* Ca4Sn2N, (001)-cut slab, about 7 Å thick (on the ordered crystal's own axes): hybrid DFT (HSE06) mean density of states in a window of roughly ±0.2 eV centred on E_F 0.489 states/eV per atom
* cubic MgLa2Al in No. 225, (110) slab, 10.8 Å film: hybrid DFT (HSE06) mean density of states in a window of roughly ±0.2 eV centred on E_F 0.673 states/eV per atom
* hexagonal Hf3Pd2In3 in No. 189: DFT-PBEsol mean density of states in a window of roughly ±0.2 eV centred on E_F 0.674 states/eV per atom
* hexagonal LuIrAl in No. 189, (10-10) slab, 6.0 Å film: TASK (remark: doubtful) mean density of states in a window of roughly ±0.2 eV centred on E_F 0.456 states/eV per atom
* tetragonal FeIr2Rh in No. 139, (100) slab, 7.6 Å film: TM mean density of states in a window of roughly ±0.2 eV centred on E_F 1.116 states/eV per atom, degree of spin polarisation around E_F -5.28 %, highest spin moment of any atom 3.074 μ_B
* MnB4 in Pnnm, (010) surface, 16.0 Å film: DFT-PBEsol mean density of states in a window of roughly ±0.2 eV centred on E_F 0.249 states/eV per atom, highest spin moment of any atom 0.541 μ_B
* MgSc2Mn in P4/mmm, (110) surface, 8.9 Å film: hybrid DFT (HSE06) mean density of states in a window of roughly ±0.2 eV centred on E_F 0.460 states/eV per atom, degree of spin polarisation around E_F 27.69 %, highest spin moment of any atom 3.827 μ_B
* tetragonal Ti2Ga3 in No. 83, (110) slab, 8.8 Å film: BEEF-vdW mean density of states in a window of roughly ±0.2 eV centred on E_F 0.904 states/eV per atom
* tetragonal BaAl2Si2 in No. 139: DFT-PBEsol mean density of states in a window of roughly ±0.2 eV centred on E_F 0.246 states/eV per atom
* Sc2PtPd, (110) film, about 9 Å thick, with Ni for the outermost Pd: DFT-PBEsol mean density of states in a window of roughly ±0.2 eV centred on E_F 0.587 states/eV per atom
* NaO3 in Imm2, (010) surface, 8.1 Å film: HSE03 mean density of states in a window of roughly ±0.2 eV centred on E_F 0.264 states/eV per atom
* β-TcCl3, ultrathin sheet, 2 layers: r2SCAN+D3(BJ) mean density of states in a window of roughly ±0.2 eV centred on E_F 0.790 states/eV per atom
* NbIr, (101)-cut slab, about 9 Å thick, with Mn for the outermost Nb: DFT (r2SCAN) mean density of states in a window of roughly ±0.2 eV centred on E_F 0.781 states/eV per atom, degree of spin polarisation around E_F -6.73 %, highest spin moment of any atom 3.941 μ_B
* Y3PSe2, (10-10)-cut slab, about 14 Å thick ({211} on the underlying cubic axes), with In for the outermost Y: DFT (r2SCAN) mean density of states in a window of roughly ±0.2 eV centred on E_F 0.208 states/eV per atom
* monoclinic PtCu3Zn in No. 12: hybrid DFT (HSE06) mean density of states in a window of roughly ±0.2 eV centred on E_F 0.221 states/eV per atom
* V3Al in Fm-3m, (110) surface, 4.2 Å film: vdW-DF-C09 mean density of states in a window of roughly ±0.2 eV centred on E_F 1.060 states/eV per atom